First-principles data

freestanding HfO2 membrane with (111) faces and 5 cation layers, derived from the polar oIII polymorph (Pca2_1), polar axis ∥ c, double-sided NH3 adsorption at 1 per 45 Å² per face
functional: PBEsol on r2SCAN+rVV10 geometries
remark: not checked against measurements; includes the effect of the field from its faces' net charge
slab energy in excess of the bulk crystal and free NH3 at 0 K, divided by the total area of both surfaces: 0.924 J m⁻²
excess energy over the bulk monoclinic (P21/c) polymorph and free NH3 molecules at 0 K: 319.1 meV per cation
average adsorption energy E_ads per NH3 molecule, referenced to the clean slab (negative if favourable): -1.396 eV

AlMe2Cl adsorbed on Si(110), with one H on each top Si atom, coverage 0.80 per nm², intact
functional: r2SCAN+rVV10
remark: not checked against measurements
adsorption energy relative to ½ [AlMe2Cl]2: 0.22 eV